In$_3$Ga$_2$P$_2$As$_3$(0 1 0) slab (Cm, No. 8), t$_{film}$ = 8.2 Å; r²SCAN; ionization potential: 5.28 eV
VMoO5 (P4/n), W substituting for Mo, 1 in 4; PBEsol+U (remark: doubtful); net spin magnetic moment per cell: 3.999 Bohr magnetons
Se (P3$_1$21, No. 152); TASK; calculated largest gap near E$_F$: 0.959 eV; calculated gap between the highest occupied and lowest unoccupied levels: 0.959 eV; vs experimental value: band gap 1.8 eV (0 K)
Ra$_2$TeF$_2$(1 0 0) slab (I4/mmm, No. 139), t$_{film}$ = 6.6 Å; r²SCAN; surface formation energy: 0.87 J m⁻²
orthorhombic WP$_2$, C at the P position (5-fold site), 12.5% C substitution; MVS; density of states N(E) averaged over approximately E$_F$ ± 0.4 eV: 0.228 states/eV per atom
V15Rh (Pm-3m); r²SCAN; density of states N(E) averaged over approximately E$_F$ ± 0.4 eV: 1.385 states/eV per atom
Ti2Pt2Se7Te (Pm), neutral Se vacancy (site 6 of 7), 24-atom cell, from the pure elements; PBEsol (remark: doubtful: it includes the strain energy of another functional's geometry); formation energy E$_f$: 1.99 eV
CaMg$_5$Pt$_6$(0 1 0) slab (Cmmm, No. 65), t$_{film}$ = 12.7 Å; PBEsol (remark: doubtful); density of states N(E) averaged over approximately E$_F$ ± 0.2 eV: 0.321 states/eV per atom
zinc-blende AlAs (F-43m, No. 216); HSE06; calculated largest gap near E$_F$: 2.172 eV; calculated gap between the highest occupied and lowest unoccupied levels: 2.172 eV; vs experimental value: band gap 2.16 eV (298 K)
Sn$_4$Ge$_4$SSe$_7$ (Pm, No. 6), neutral Ge monovacancy (site 3 of 3), 32 atoms per supercell, pure elements as reference; rev-vdW-DF2 (remark: doubtful: it includes the strain energy of another functional's geometry); formation energy E$_f$: 1.53 eV
Mo2S3Te, V substituting for Mo (next to 4 S and 2 Te) in a sheet, 1 in 12; PBEsol; net spin magnetic moment per cell: 0.998 Bohr magnetons; maximum site-projected spin moment: 0.218 Bohr magnetons
Sr$_2$NH (Fd-3m, No. 227); r²SCAN; shear modulus (VRH average): 34.28 GPa; aggregate Young's modulus Y (VRH): 82.61 GPa; single-crystal elastic constant C11: 88.63 GPa; single-crystal elastic constant C12: 25.67 GPa; single-crystal elastic constant C44: 36.29 GPa; Voigt-Reuss-Hill Poisson ratio ν$_{VRH}$: 0.205
La8AsP3Te4 (R-3m), neutral La vacancy (next to 3 P and 3 Te), 32-atom cell, from the pure elements; SevenNet-0 (machine-learned potential); formation energy E$_f$: 2.75 eV
MgSiO$_3$ post-perovskite (Cmcm, No. 63); HISS; calculated largest gap near E$_F$: 8.637 eV; calculated gap between the highest occupied and lowest unoccupied levels: 8.637 eV; vs experimental value: MgSiO3 (enstatite, Pbca): band gap 8.8 eV (300 K, normal-incidence specular reflectance)
WMoSe4 (R3m), neutral Mo vacancy, 24-atom cell, from the pure elements; HSE06 (remark: doubtful: it includes the strain energy of another functional's geometry); formation energy E$_f$: 6.21 eV
CuBiO$_3$(1 0 0) slab (Pnma, No. 62), t$_{film}$ = 9.9 Å; PBEsol; E$_{vac}$ − E$_F$: 5.33 eV
Au3AgSn3 (R-3); vdW-DF3-opt1; density of states N(E) averaged over approximately E$_F$ ± 0.4 eV: 0.357 states/eV per atom
La$_3$Ag$_3$In(0 0 1) slab (P-1, No. 2), t$_{film}$ = 14.6 Å; HSE06; calculated bandgap: 0.00 eV
InBr$_3$ (C2/m, No. 12), 2D slab, layer count 3; rev-vdW-DF2; cleavage energy: 0.19 J m⁻²
K2CdSbH (P21/m), (100) surface, 14.1 Å film; HSE06; calculated direct band gap: 1.276 eV
MgCdTe2 (Pmc21), (110) surface, 11.9 Å film; BLYP+D3(BJ); ionization potential: 5.26 eV
NbPtS$_2$Te$_2$ (P1, No. 1); r²SCAN+D3(BJ); density of states N(E) averaged over approximately E$_F$ ± 0.4 eV: 0.521 states/eV per atom
Au5Ag6Zn (Immm), (001) surface, 6.0 Å film; HSE06; calculated bandgap: 0.00 eV
Ca$_2$Pt$_7$GaSi$_3$ (I-4m2, No. 119), neutral Pt monovacancy (site 2 of 4), 26 atoms per supercell, pure elements as reference; LDA (remark: doubtful: it includes the strain energy of another functional's geometry); formation energy E$_f$: 2.49 eV